{"formula": "monoclinic hafnium oxide", "case": "tin replacing hafnium adjacent to a native oxygen interstitial, charge -1, spin 1/2, about C1 symmetry, nucleus: O with 3 Hf at 2.04 to 2.10 Å, 4.45 Å from the atom with the most spin", "xc": "HSE06", "remark": "this charge is never the stable one", "¹⁷O HFC principal value Aii (lowest in magnitude) [MHz]": -1.87, "intermediate-magnitude principal value of the ¹⁷O hyperfine tensor [MHz]": -2.02, "largest-magnitude principal value of the ¹⁷O hyperfine tensor [MHz]": -10.8, "core spin-polarisation contribution to A_iso(¹⁷O) [MHz]": 2.30}